Simulation summary

At the HSE06 level, K2Na3P3O10 in C2/c shows a calculated band gap of 6.31 eV.
According to r2SCAN+rVV10, triclinic C$_{14}$H$_{24}$CuN$_{2}$O$_{10}$S$_{4}$ in P$\bar{1}$, #2 has a calculated band gap of 1.79 eV.
According to r2SCAN+U, orthorhombic Fr$_{3}$CrF$_{7}$ in Pbam, #55 has a calculated band gap of 0.92 eV.
According to HSE06, Li3Ca2PtO6 in C2/m has a calculated band gap of 1.08 eV.
At the r²SCAN level, monoclinic Tl$_{2}$Ca$_{2}$RuO$_{6}$ in C2/m, #12 shows a calculated band gap of 0.00 eV.
At the HSE06 level, M'-type lutetium orthotantalate shows a calculated band gap of 5.79 eV.
At the HSE06 level, rhombohedral Ba$_{2}$NiAu$_{6}$Ge in R$\bar{3}$m, #166 shows a calculated band gap of 0.00 eV.
According to HSE06, orthorhombic CsRbAu$_{2}$ in Amm2, #38 has a calculated band gap of 0.30 eV.
At the HSE06 level, monoclinic KAgCoCl$_{5}$ in C2/c, #15 shows a calculated band gap of 1.24 eV.
According to HSE06, Cs2RbGe2Br7 in C2/m has a calculated band gap of 1.76 eV.
At the r²SCAN level, Rh4Zn3Sn in R-3m shows a calculated band gap of 0.00 eV.
At the r²SCAN level, monoclinic Sr$_{2}$BiRuO$_{6}$ in C2/m, #12 shows a calculated band gap of 0.69 eV.
According to HSE06, monoclinic KLiPbCl$_{4}$ in P2$_{1}$/m, #11 has a calculated band gap of 4.90 eV.
According to HSE06, rhombohedral chromium orthoborate (CrBO$_{3}$) in R$\bar{3}$c, #167 has a calculated band gap of 4.24 eV.
At the r2SCAN+rVV10 level, cubic RbAg$_{3}$HfS$_{4}$ in P$\bar{4}$3m, #215 shows a calculated band gap of 1.61 eV.
At the HSE06 level, TlBr2 in I41/a shows a calculated band gap of 2.38 eV.